{"compound": "trigonal FeGa2S4", "system": "spins alternating (10-10) planes", "method": "r²SCAN+rVV10", "remark": "doubtful: the cells may differ in a second way, such as a distortion that only some of them made, so their differences needn't come from the stated change", "energy relative to the ferromagnetic start [meV per Fe atom]": 3.65}
{"compound": "CdFeC2O6", "space_group": "R-3", "system": "no spin", "method": "HSE06", "remark": "doubtful: it includes the strain energy of another functional's geometry", "energy relative to the ferromagnetic start [meV per Fe atom]": 1595}
{"compound": "Fe4 N3", "space_group": "I4/mmm", "system": "no spin", "method": "PBEsol", "remark": "doubtful", "energy relative to the ferromagnetic start [meV per Fe atom]": 119.0}
{"compound": "hedenbergite (CaFeSi2O6)", "system": "spins alternating (001) planes", "method": "LAK", "remark": "doubtful: it includes the strain energy of another functional's geometry", "energy relative to the ferromagnetic start [meV per Fe atom]": -79.59}
{"compound": "Ba1 Fe1 O5 Sr2", "space_group": "Immm", "system": "spins alternating (001) planes", "method": "WC", "remark": "doubtful: it includes the strain energy of another functional's geometry", "energy relative to the ferromagnetic start [meV per Fe atom]": 5.33}
{"compound": "Fe2 Ga3 In1 Se8", "space_group": "C2", "system": "no spin", "method": "MS-PBEl", "remark": "doubtful: it includes the strain energy of another functional's geometry", "energy relative to the ferromagnetic start [meV per Fe atom]": 1647}
{"compound": "YFe2Al2", "space_group": "I4/mmm", "system": "no spin", "method": "r²SCAN-L", "remark": "doubtful: it includes the strain energy of another functional's geometry", "energy relative to the ferromagnetic start [meV per Fe atom]": 184.1}
{"compound": "Fe1 Pb1 Sn1", "space_group": "Ima2", "system": "no spin", "method": "r²SCAN+rVV10", "remark": "doubtful: it includes the strain energy of another functional's geometry", "energy relative to the ferromagnetic start [meV per Fe atom]": 894.5}
{"compound": "Ca1 Fe1 Ra1 S6 Sr1", "space_group": "F-43m", "system": "no spin", "method": "r2SCAN", "remark": "doubtful: it includes the strain energy of another functional's geometry", "energy relative to the ferromagnetic start [meV per Fe atom]": 1213}
{"compound": "Fe8 Pt1", "space_group": "I4/mmm", "system": "no spin", "method": "SOGGA", "remark": "doubtful: it includes the strain energy of another functional's geometry", "energy relative to the ferromagnetic start [meV per Fe atom]": 56.92}
{"compound": "Fe3 Zn1", "space_group": "R-3m", "system": "no spin", "method": "WC", "remark": "doubtful: it includes the strain energy of another functional's geometry", "energy relative to the ferromagnetic start [meV per Fe atom]": 43.51}
{"compound": "FeSbO4", "space_group": "I41md", "system": "spins alternating (001) planes", "method": "LDA", "remark": "doubtful: it includes the strain energy of another functional's geometry", "energy relative to the ferromagnetic start [meV per Fe atom]": 108.6}
{"compound": "B2 Fe5 Zr1", "space_group": "Immm", "system": "no spin", "method": "HSE06", "remark": "doubtful: it includes the strain energy of another functional's geometry", "energy relative to the ferromagnetic start [meV per Fe atom]": 1617}
{"compound": "F6 Fe1 Nb1", "space_group": "Fm-3m", "system": "spins alternating (311) planes", "method": "vdW-DF2", "remark": "doubtful: it includes the strain energy of another functional's geometry", "energy relative to the ferromagnetic start [meV per Fe atom]": 124.0}
{"compound": "Cd3 Fe2 Y4", "space_group": "P2/m", "system": "spins alternating (010) planes", "method": "vdW-DF-cx", "remark": "doubtful: it includes the strain energy of another functional's geometry", "energy relative to the ferromagnetic start [meV per Fe atom]": 50.81}
{"compound": "Au1 Fe1", "space_group": "R-3m", "system": "no spin", "method": "RPA@PBEsol", "remark": "doubtful: it includes the strain energy of another functional's geometry", "energy relative to the ferromagnetic start [meV per Fe atom]": 836.1}
{"compound": "Bi1 Fe2 Na1 O6", "space_group": "R3", "system": "spins alternating (0001) planes", "method": "LDA", "remark": "doubtful: it includes the strain energy of another functional's geometry", "energy relative to the ferromagnetic start [meV per Fe atom]": 89.33}
{"compound": "Fe2 Ge2 Yb1", "space_group": "I4/mmm", "system": "spins alternating (001) planes", "method": "PBEsol+SOC", "remark": "doubtful: it includes the strain energy of another functional's geometry", "energy relative to the ferromagnetic start [meV per Fe atom]": -25.49}
{"compound": "Fe10 Si1", "space_group": "C2/m", "system": "spins alternating (010) planes", "method": "mBEEF", "remark": "doubtful: it includes the strain energy of another functional's geometry", "energy relative to the ferromagnetic start [meV per Fe atom]": 270.2}
{"compound": "L12 FePd3", "system": "spins alternating (111) planes", "method": "LDA", "remark": "doubtful: it includes the strain energy of another functional's geometry", "energy relative to the ferromagnetic start [meV per Fe atom]": 146.8}
{"compound": "Fe2 Pt5 Zn1", "space_group": "I4/mmm", "system": "spins alternating (001) planes", "method": "HSE12", "remark": "doubtful: it includes the strain energy of another functional's geometry", "energy relative to the ferromagnetic start [meV per Fe atom]": 10.30}
{"compound": "Fe1 Zn6", "space_group": "Fm-3m", "system": "no spin", "method": "AM05", "remark": "doubtful: it includes the strain energy of another functional's geometry", "energy relative to the ferromagnetic start [meV per Fe atom]": 42.19}
{"compound": "Fe1 Ta2 W1", "space_group": "P4/mmm", "system": "no spin", "method": "r²SCAN-L", "remark": "doubtful: it includes the strain energy of another functional's geometry", "energy relative to the ferromagnetic start [meV per Fe atom]": 183.0}
{"compound": "Fe9 Ge1", "space_group": "C2/m", "system": "no spin", "method": "BEEF-vdW", "remark": "doubtful: it includes the strain energy of another functional's geometry", "energy relative to the ferromagnetic start [meV per Fe atom]": 324.4}
{"compound": "Ba1 Fe2 La1 O5", "space_group": "P4/mmm", "system": "spins alternating (001) planes", "method": "MS-B86bl", "remark": "doubtful: it includes the strain energy of another functional's geometry", "energy relative to the ferromagnetic start [meV per Fe atom]": 1.36}
{"compound": "Fe2 Sn1", "space_group": "P-3m1", "system": "no spin", "method": "r2SCAN", "remark": "doubtful: it includes the strain energy of another functional's geometry", "energy relative to the ferromagnetic start [meV per Fe atom]": 758.3}
{"compound": "Fe4 Ge4 Hf2 Nb1", "space_group": "Immm", "system": "no spin", "method": "LDA", "remark": "doubtful: it includes the strain energy of another functional's geometry", "energy relative to the ferromagnetic start [meV per Fe atom]": -124.0}
{"compound": "Fe4SiGe3", "space_group": "Cm", "system": "no spin", "method": "rMS-RPBEl", "remark": "doubtful: it includes the strain energy of another functional's geometry", "energy relative to the ferromagnetic start [meV per Fe atom]": 207.0}
{"compound": "CsFeI3", "space_group": "P63/mmc", "system": "no spin", "method": "WC", "remark": "doubtful: it includes the strain energy of another functional's geometry", "energy relative to the ferromagnetic start [meV per Fe atom]": 993.1}
{"compound": "Fe1 Ge4 La2 Pd1", "space_group": "Amm2", "system": "no spin", "method": "SOGGA", "remark": "doubtful: it includes the strain energy of another functional's geometry", "energy relative to the ferromagnetic start [meV per Fe atom]": -128.7}
{"compound": "Fe1 Ge2", "space_group": "P4/mmm", "system": "no spin", "method": "WC", "remark": "doubtful: it includes the strain energy of another functional's geometry", "energy relative to the ferromagnetic start [meV per Fe atom]": 2.31}
{"compound": "Cl6 Fe1 Mg1", "space_group": "R-3", "system": "spins alternating (0001) planes", "method": "SOGGA", "remark": "doubtful: it includes the strain energy of another functional's geometry", "energy relative to the ferromagnetic start [meV per Fe atom]": -0.72}